DFT results

In the lab, InN (wurtzite, P63mc) shows a band gap of 0.7 eV (298 K, approximate). Within HSE06, InN (P6_3/mmc) is found to have a calculated band-gap energy of 0.35 eV.
Al4P2BiSb (Pmm2) (-1.2% [010] uniaxial strain) was studied in rSCAN, where its calculated band-gap energy equals 0.47 eV.
Pb2ZrTiO6 (P4/mmm) (at 3 GPa) was studied in HSE06, where its calculated band-gap energy equals 2.83 eV.
Ge2SbScTe5 (P3m1) was studied in vdW-DF-C09, where its calculated band-gap energy equals 0.35 eV.
Measurements on BN (P63/mmc) find a band gap of 5.8 eV (hexagonal (h-BN), reflection). Within HSE06@PBE, h-BN is found to have a calculated band-gap energy of 4.77 eV.
ZrSi5C6 (P3m1) was studied in GFN1-xTB (tight binding), where its calculated band-gap energy equals 0.81 eV.
As measured, Mg0.5Zn0.5O (alloy) has a band gap of 4.5 eV (film). MgZnO2 (P3m1) (uniaxial strain ∥ [0001]: -3%, transverse dimensions constant) was studied in r2SCAN, where its calculated band-gap energy equals 2.34 eV.
Nb2MoRu3Si3 (Amm2) was studied in PBE, where its calculated band-gap energy equals 0.00 eV.
AlRuN2 (R-3m) was studied in PBEsol, where its calculated band-gap energy equals 0.00 eV.
Within PBE, 2H-CuAlO2 (P6_3/mmc) is found to have a calculated band-gap energy of 1.77 eV.
In the lab, unstrained Cs2O (R-3m) shows a band gap of 2.0 eV (approximate). anti-CdCl2-type Cs2O (under biaxial strain of +2.4% in the (0001) plane) was studied in LDA, where its calculated band-gap energy equals 0.98 eV.
TaWS4 (P-6m2) (under biaxial strain of +3% in the (0001) plane) was studied in r2SCAN, where its calculated band-gap energy equals 0.00 eV.